| compound | space group | functional | result |
|---|---|---|---|
| Sc4Rh2In5 | P2/m | r²SCAN | electrons per atom (filled shells, In 5p) 2.2; band centre from the Fermi level (filled shells, In 5p) -2.69 eV |
| Mg2AgAu | P4/mmm | r²SCAN | states at Fermi level with spin-orbit coupling 0.28 per eV per atom |
| VSb3(PO4)4 | Pm | r2SCAN+U | electron mass (at 2° from a) 11 m_e; electron mass (along b) 26 m_e; electron mass (at 2° from the normal to the ab plane) 38 m_e |
| HoCoIn5 | P4/mmm | r²SCAN | states at the Fermi level 0.31 per eV per atom |